Relaxed structures from a DFT study of a Ga vacancy near the interface of SiO2 on GaN(1-100)

They can include metastable forms and reference structures, such as a clean host or a free molecule. Learned potentials proposed many of the starting structures, and made any amorphous part.

A periodic cell (Ga159H8N160O140Si70, charge -3), relaxed in HSE06:
537
Lattice="12.7344 10.3688 0 -12.7344 10.3688 0 -0.7418 0.9081 25.2844" pbc="T T T"
N -1.837 4.693 0.422
N -1.857 15.088 0.405
Ga -1.828 2.717 0.608
N 4.569 4.825 0.631
Ga 1.39 8.056 0.616
N -1.91 9.88 0.622
N -11.273 10.037 0.605
N 1.493 10.016 0.588
Ga -1.805 13.08 0.578
N 4.581 15.195 0.633
Ga 1.388 18.404 0.61
Ga 1.399 2.781 0.703
N -5.016 4.602 0.703
N 1.391 4.732 0.683
Ga -1.803 7.948 0.66
Ga -4.992 8.008 0.717
Ga 7.738 8.005 0.715
N 10.845 9.892 0.65
Ga 1.368 13.142 0.688
N -5.027 14.972 0.7
N 1.407 15.115 0.662
Ga -1.801 18.294 0.656
Ga -8.186 8.044 0.818
Ga 4.542 8.052 0.818
N -8.118 10.003 0.84
N 4.63 10 0.833
Ga -8.143 13.234 0.81
Ga 4.574 13.226 0.81
N -5.048 9.97 0.909
N 7.699 9.979 0.915
Ga -4.997 13.049 0.944
Ga 7.732 13.054 0.946
N -0.233 12.514 1.354
Ga -0.218 0.205 1.521
Ga -0.251 5.424 1.483
Ga -0.215 10.676 1.495
Ga -0.241 15.749 1.511
N -0.182 17.772 1.547
N -0.226 2.168 1.583
Ga -3.394 5.355 1.556
Ga 2.965 5.468 1.603
N -3.387 7.293 1.634
N -0.188 7.366 1.59
Ga -3.378 15.714 1.559
Ga 2.95 15.826 1.607
N -3.396 17.677 1.632
Ga -6.57 5.413 1.663
Ga 6.172 5.413 1.659
N -6.575 7.356 1.696
N 2.915 7.401 1.677
N 6.151 7.357 1.694
Ga -9.751 10.639 1.702
Ga -3.379 10.585 1.724
Ga 9.345 10.571 1.733
Ga 2.978 10.656 1.701
N -3.345 12.521 1.714
N 9.406 12.519 1.731
N -9.758 12.592 1.691
N 2.988 12.596 1.687
N 2.922 17.784 1.673
Ga -6.585 10.63 1.846
Ga 6.142 10.63 1.846
N -6.633 12.569 1.832
N 6.122 12.568 1.832
N -0.23 15.406 3.344
Ga -0.225 2.804 3.421
N -3.381 4.759 3.425
N -0.231 4.766 3.355
N 2.966 4.794 3.442
Ga -0.204 8.028 3.424
N -0.208 9.96 3.363
N -3.399 15.139 3.42
N 2.986 15.175 3.438
Ga -0.204 18.267 3.425
N -0.208 20.3 3.385
Ga -3.356 2.806 3.527
Ga 2.96 2.838 3.51
Ga -6.57 7.993 3.532
Ga -3.375 7.972 3.469
Ga 2.931 8.025 3.503
Ga 6.149 7.991 3.531
Ga 9.35 7.955 3.476
N -3.383 9.904 3.515
N 9.344 9.924 3.532
N -9.764 9.975 3.506
N 2.967 9.956 3.494
Ga -3.302 13.174 3.522
Ga 2.918 13.205 3.516
N -6.593 15.165 3.497
N 6.164 15.164 3.499
Ga 2.941 18.376 3.509
N -6.581 9.941 3.618
N 6.143 9.94 3.618
Ga -6.592 13.212 3.609
Ga 6.156 13.212 3.608
Ga -1.786 5.412 4.346
Ga 1.348 5.422 4.339
Ga -1.759 15.739 4.328
Ga 1.318 15.743 4.317
N -1.769 2.158 4.417
N 1.351 2.183 4.385
Ga -4.962 5.414 4.391
Ga 4.544 5.434 4.401
N -8.184 7.379 4.431
N -4.965 7.354 4.426
N -1.773 7.35 4.392
N 1.35 7.361 4.415
N 4.531 7.375 4.431
N 7.75 7.356 4.426
Ga -11.39 10.583 4.37
Ga -4.939 10.611 4.442
Ga -1.757 10.646 4.369
Ga 4.516 10.627 4.45
Ga 10.968 10.557 4.38
Ga 1.335 10.679 4.356
N -4.998 12.559 4.441
Ga -4.958 15.772 4.385
Ga 4.539 15.795 4.397
N -1.809 17.749 4.414
N 1.384 17.755 4.436
Ga -8.19 10.607 4.457
Ga 7.763 10.587 4.453
N -1.945 12.474 4.534
N 1.519 12.512 4.492
N 7.789 12.547 4.452
N -8.212 12.562 4.462
N 4.579 12.571 4.457
Ga -1.795 2.814 6.233
Ga 1.363 2.82 6.214
N -4.971 4.776 6.238
N -1.797 4.77 6.204
N 1.363 4.775 6.196
N 4.556 4.786 6.245
Ga -1.774 8.006 6.228
Ga 1.365 8.018 6.243
N -1.777 9.932 6.236
N 1.361 9.947 6.223
N -11.366 9.971 6.228
N 10.948 9.96 6.239
Ga -1.788 13.182 6.212
Ga 1.354 13.189 6.187
N -4.976 15.148 6.238
N -1.802 15.154 6.219
N 1.367 15.161 6.211
N 4.561 15.159 6.247
Ga -1.785 18.365 6.231
Ga 1.374 18.373 6.246
Ga -8.187 8.008 6.263
Ga -4.968 8.012 6.251
Ga 4.537 8.018 6.261
Ga 7.755 7.999 6.254
N -8.185 9.962 6.28
N -4.967 9.959 6.275
N 4.537 9.964 6.276
N 7.754 9.954 6.283
Ga -8.177 13.201 6.271
Ga -4.948 13.184 6.256
Ga 4.534 13.196 6.263
Ga 7.762 13.19 6.268
Ga -3.377 5.414 7.147
Ga -0.217 5.415 7.141
Ga 2.949 5.426 7.132
Ga -3.351 10.62 7.138
Ga -0.207 10.606 7.14
Ga 2.927 10.623 7.143
Ga -6.567 15.788 7.143
Ga -3.371 15.777 7.146
Ga -0.217 15.782 7.132
Ga 2.942 15.789 7.13
Ga 6.162 15.789 7.143
N -0.215 2.184 7.161
N -6.58 7.374 7.17
N -3.368 7.36 7.159
N -0.199 7.357 7.209
N 2.949 7.372 7.205
N 6.14 7.372 7.171
Ga -9.784 10.601 7.157
Ga -6.572 10.606 7.15
Ga 6.138 10.605 7.152
Ga 9.359 10.596 7.153
N -9.784 12.558 7.151
N -6.573 12.562 7.17
N -3.399 12.563 7.236
N -0.216 12.554 7.182
N 2.967 12.567 7.195
N 6.164 12.561 7.171
N 9.356 12.554 7.187
N -3.378 17.738 7.169
N -0.2 17.746 7.212
N 2.959 17.75 7.214
Ga -0.207 20.964 7.155
Ga -0.224 2.83 8.976
N -3.38 4.779 9
N -0.221 4.785 8.996
N 2.952 4.79 8.975
Ga -6.587 8.015 8.996
Ga -3.361 8.019 8.974
Ga -0.182 8.018 9.043
Ga 2.952 8.027 9.045
Ga 6.138 8.014 8.997
N -9.777 9.968 8.997
N -6.586 9.965 8.985
N -3.38 9.969 8.992
N -0.205 9.961 8.998
N 2.954 9.967 8.992
N 6.141 9.964 8.986
N 9.35 9.969 8.996
Ga -9.774 13.201 8.963
Ga -6.565 13.205 8.986
Ga -3.397 13.203 9.031
Ga -0.224 13.202 8.973
Ga 2.963 13.206 8.977
Ga 6.162 13.206 8.986
Ga 9.342 13.198 9.014
N -6.567 15.161 8.997
N -3.386 15.157 9.012
N -0.221 15.163 9.003
N 2.958 15.168 8.986
N 6.172 15.161 8.996
Ga -3.369 18.379 8.982
Ga -0.182 18.378 9.046
N -0.206 20.331 8.998
Ga 2.959 18.388 9.051
N -1.801 2.197 9.942
N 1.369 2.175 9.863
Ga -4.965 5.406 9.926
Ga -1.805 5.412 9.942
Ga 4.556 5.439 9.867
Ga 1.369 5.454 9.9
N -4.966 7.358 9.861
N 7.758 7.36 9.866
Ga -11.355 10.577 9.929
Ga -8.18 10.592 9.898
Ga -4.991 10.626 9.864
Ga -1.788 10.612 9.898
Ga 1.377 10.584 9.924
Ga 4.544 10.595 9.897
Ga 7.732 10.622 9.866
Ga 10.944 10.604 9.902
N 1.369 12.548 9.877
N -8.17 12.553 9.869
N 4.574 12.554 9.886
Ga -4.968 15.775 9.931
Ga -1.804 15.779 9.944
Ga 1.369 15.82 9.902
Ga 4.559 15.809 9.87
N -8.179 7.391 9.983
N -1.781 7.363 9.951
N 4.545 7.388 9.982
N -5.004 12.581 9.974
N -1.802 12.571 9.958
N 7.741 12.579 9.954
N -1.784 17.737 9.955
N 1.399 7.396 10.081
N 1.401 17.769 10.084
Ga 1.376 2.872 11.631
Ga -4.96 8.037 11.636
Ga 7.769 8.038 11.64
Ga 1.376 13.242 11.638
N 1.36 4.834 11.717
N 4.56 4.804 11.678
N -8.201 9.961 11.726
N -5.013 9.98 11.672
N -1.786 9.955 11.725
N 4.531 9.96 11.727
N 7.718 9.982 11.672
N 10.947 9.956 11.726
Ga -8.181 13.216 11.659
Ga 4.556 13.217 11.667
N 1.362 15.207 11.724
N 4.565 15.175 11.682
Ga -1.795 2.848 11.768
N -4.945 4.777 11.798
N -1.829 4.796 11.804
Ga -8.155 8.026 11.834
Ga -1.778 8.009 11.761
Ga 4.574 8.026 11.835
N -11.349 9.934 11.76
N 1.385 9.934 11.76
Ga -5.022 13.204 11.817
Ga -1.794 13.219 11.777
Ga 7.714 13.203 11.805
N -4.949 15.148 11.806
N -1.828 15.169 11.81
Ga -1.779 18.376 11.765
Ga 1.407 8.015 11.997
Ga 1.408 18.381 11.999
N -9.786 12.6 12.518
N 2.952 12.6 12.525
N -0.165 2.148 12.611
Ga 2.983 5.412 12.648
N -6.481 7.336 12.609
N 6.248 7.336 12.611
N -3.413 7.423 12.647
Ga -3.409 10.584 12.582
Ga 9.322 10.584 12.583
N -3.398 12.518 12.649
N -0.163 12.518 12.622
N 9.338 12.517 12.638
Ga -6.59 15.747 12.648
Ga 6.149 15.747 12.646
Ga 2.985 15.779 12.649
N -3.416 17.797 12.648
Ga -0.214 5.37 12.741
Ga -6.599 10.547 12.657
Ga -0.203 10.548 12.684
Ga 6.131 10.548 12.658
Ga -9.773 10.616 12.708
Ga 2.959 10.617 12.71
N -6.648 12.511 12.732
N 6.095 12.511 12.73
Ga -0.214 15.739 12.746
Ga -0.203 20.915 12.684
Ga -3.392 5.442 12.805
Ga -3.391 15.815 12.805
N -0.243 7.325 12.905
N -0.244 17.696 12.907
N 3.104 7.369 13.105
N 3.107 17.74 13.101
H -3.368 12.782 13.633
H 9.367 12.789 13.62
Si 0.036 2.764 14.235
O -0.191 4.343 14.248
O 2.877 4.449 14.151
Si -6.358 7.97 14.247
Si 6.374 7.971 14.249
Si -3.516 8.184 14.245
O -6.635 9.539 14.184
O 6.097 9.54 14.185
O -3.571 9.776 14.183
O 9.16 9.781 14.184
H -9.849 10.294 14.194
H 2.886 10.29 14.195
Si 0.043 13.136 14.243
Si -9.845 13.233 14.154
Si 2.898 13.234 14.161
O -6.76 14.779 14.181
O 2.892 14.819 14.155
O 5.993 14.78 14.181
Si -3.518 18.557 14.247
O -0.231 9.617 14.264
Si -6.989 13.21 14.328
Si 5.758 13.212 14.326
O -0.18 14.715 14.254
O -0.228 19.989 14.265
Si -0.587 8.081 14.503
Si -0.588 18.452 14.504
O -3.279 5.046 14.593
O -3.259 15.437 14.593
O 1.504 2.305 14.78
O -8.472 12.727 14.822
O 1.512 12.678 14.788
O 4.276 12.729 14.823
O -7.519 7.085 14.944
O 5.215 7.086 14.948
Si 3.637 7.484 14.874
O -4.903 7.609 14.887
O 7.829 7.612 14.888
O -2.13 7.76 14.934
Si 3.638 17.853 14.867
O -2.131 18.138 14.936
O -1.08 1.934 15.054
O -1.079 12.312 15.062
O 6.667 12.539 15.445
O -6.084 12.538 15.451
O -9.046 8.917 15.67
O 3.688 8.915 15.68
O 2.854 6.453 15.837
O 0.157 7.394 15.754
O 2.85 16.826 15.828
O 0.155 17.764 15.755
Si -3.375 4.724 16.162
Si -3.371 15.109 16.158
O -4.835 4.156 16.525
O -4.833 14.531 16.487
Si -1.369 2.304 16.593
O -2.353 3.549 16.593
Si -1.364 12.693 16.598
O -2.347 13.94 16.6
Si -5.466 13.106 16.822
Si 7.262 13.094 16.831
O -4.481 11.893 17.143
O 8.243 11.877 17.154
O 0.028 2.72 17.272
O -3.112 5.88 17.257
Si -8.834 9.162 17.272
Si 3.899 9.163 17.283
O 0.037 13.112 17.266
O -3.134 16.262 17.262
Si 0.098 7.595 17.371
O -1.958 11.434 17.41
O 10.767 11.411 17.4
Si 0.095 17.961 17.371
Si 2.787 6.419 17.465
Si 2.788 16.788 17.456
O 0.407 9.168 17.579
O -9.938 10.29 17.637
O 2.8 10.296 17.646
O 0.399 19.535 17.585
O 1.246 6.592 17.921
O -9.095 7.706 17.947
O 1.249 16.963 17.918
O 3.63 7.709 17.957
O -7.447 9.632 17.987
O 5.284 9.625 18.009
O 3.417 5.101 18.146
O 6.286 13.342 18.074
O -6.422 13.378 18.076
O 3.414 15.467 18.132
O -1.246 7.297 18.19
Si -3.371 11.477 18.196
Si 9.362 11.473 18.2
O -1.249 17.658 18.187
Si -11.284 9.982 18.482
Si 1.447 9.993 18.483
Si -2.612 6.556 18.63
Si -2.619 16.928 18.635
Si 0.444 2.501 18.814
O -3.714 10.047 18.776
O 9.016 10.06 18.813
Si 0.439 12.884 18.811
O 1.662 3.458 19.105
O -3.79 7.539 19.124
O -11.905 11.332 19.065
O 0.822 11.344 19.052
O 1.656 13.837 19.119
O -3.788 17.919 19.135
Si 3.112 4.038 19.34
O -3.315 12.623 19.334
O 9.436 12.64 19.318
Si 3.103 14.425 19.344
O -8.567 13.2 19.381
O 4.16 13.221 19.415
Si 5.74 12.948 19.532
Si -6.982 12.955 19.52
Si -7.098 9.871 19.581
Si 5.622 9.858 19.606
O 1.848 9.014 19.674
O 1.864 19.361 19.661
O -0.761 2.94 19.771
Si -4.175 8.928 19.828
O -6.671 11.409 19.796
O 6.027 11.401 19.831
O -0.777 13.319 19.753
O -2.3 5.629 19.942
Si 8.555 8.93 19.851
O -2.307 16 19.943
O -5.791 9.003 20.026
O 6.94 9.004 20.05
Si -2.125 2.408 20.43
Si -2.128 12.777 20.431
O -8.419 9.615 20.499
O 4.307 9.574 20.524
O -6.339 13.79 20.749
O 6.416 13.786 20.742
O 3.123 4.695 20.801
Si -9.799 8.81 20.839
Si 2.916 8.776 20.844
O 3.102 15.116 20.788
O 3.338 7.24 20.894
O -1.823 11.29 20.936
O 10.888 11.287 20.939
O 3.379 17.654 20.944
O -4.562 5.331 21.158
O 5.479 5.811 21.228
O -3.304 9.127 21.187
O 9.426 9.121 21.213
O -4.569 15.695 21.15
O 5.484 16.171 21.223
Si -2.961 5.097 21.337
Si -2.967 15.468 21.34
O -2.626 3.516 21.479
Si 3.884 5.894 21.535
O -2.624 13.889 21.475
Si 3.892 16.279 21.544
Si -6.037 15.155 21.56
Si 6.703 15.153 21.557
O -0.682 9.002 21.785
Si -2.019 9.934 21.796
O -0.668 19.384 21.768
Si -2.017 20.298 21.802
O 2.047 9.122 22.141
O -10.672 9.202 22.12
O -2.378 5.771 22.715
O -2.393 16.154 22.711
Si 0.576 9.293 22.81
Si 0.588 19.692 22.79
O 3.47 5.805 23.102
O -12.422 10.905 23.11
O 0.337 10.877 23.125
O 3.485 16.165 23.109
O -6.025 15.036 23.172
O 6.714 15.035 23.171
O -2.236 10.456 23.29
O 10.535 10.46 23.301
O -4.577 10.992 23.813
O 8.218 11.027 23.835
O 2.673 11.207 23.825
O -4.458 6.58 23.939
O -7.339 11.044 23.893
O 5.449 11.059 23.892
O -10.12 11.246 23.861
O -4.478 16.969 23.925
Si -2.855 6.461 24.122
O -7.102 6.793 24.116
O 5.621 6.794 24.116
Si -2.871 16.843 24.123
O 0.573 18.827 24.137
O 0.543 8.42 24.158
Si -5.83 5.841 24.265
Si -3.052 11.406 24.283
Si 9.743 11.407 24.305
Si -11.646 11.663 24.28
Si 1.149 11.654 24.268
O -2.833 12.98 24.312
O 0.962 13.226 24.34
Si -5.834 16.213 24.266
O -2.339 18.322 24.342
O -2.651 2.602 24.369
O 0.784 2.857 24.373
Si 4.036 6.613 24.38
O -2.306 7.922 24.377
Si 4.044 16.978 24.386
O -9.235 8.094 24.522
O 3.483 8.092 24.529
H -5.703 8.69 24.491
H 7.014 8.718 24.483
Si 4.047 11.649 24.51
Si -8.72 11.657 24.519
O -8.698 13.251 24.546
Si -5.905 11.511 24.553
Si 6.87 11.525 24.561
O 4.111 13.24 24.555
O -5.862 13.083 24.667
O 6.984 13.097 24.665
H 0.681 5.979 25.004
H 0.697 16.362 24.985
